DFT results

PW91 run on ordered Sn0.75Si0.25O2 [Cmmm, orthorhombic], ε_[001] = +2%, uniaxial (remark: doubtful: the gap is so narrow that the bands may be inverted) finished: hole conductivity effective mass (directional harmonic mean) = 1.677 mₑ
HSE06@PBE run on ordered Ba0.5Ca0.5HfO3 [P4/mmm, tetragonal] finished: calculated electronic band gap = 5.46 eV
PBE+D3(BJ) run on Sc4Se3Te3 [P2/m] finished: ΔE_f = -1.41 eV atom⁻¹
CHGNet 0.3.0 (machine-learned potential) run on chalcopyrite magnesium silicon nitride finished: cell volume per atom = 10.8 Å^3/atom
rVV10 run on Al2B2N3P [P-6m2] finished: cell volume per atom = 15.7 Å^3/atom
EAM (force field) run on Co5Fe2Ni3 [P3m1, trigonal] finished: elastic tensor component C44 = 53.13 GPa, Poisson's ratio ν_H in the Hill approximation = 0.340, longitudinal acoustic velocity (polycrystalline average) = 5.319 km/s, transverse acoustic velocity v_T in polycrystalline form = 2.618 km/s, Debye characteristic temperature from elastic data = 392.1 K
PBE run on CCo2FeSn [P4/mmm, tetragonal] finished: cell volume per atom = 11.5 Å^3/atom
r2SCAN run on ordered Sc0.6Al0.2Ga0.2N [Imm2, orthorhombic], biaxial ε_∥ = +1.5%, (010) plane finished: E_strained − E_unstrained = 6.331 meV atom⁻¹, average in-plane stress (tensile positive) = 6.271 GPa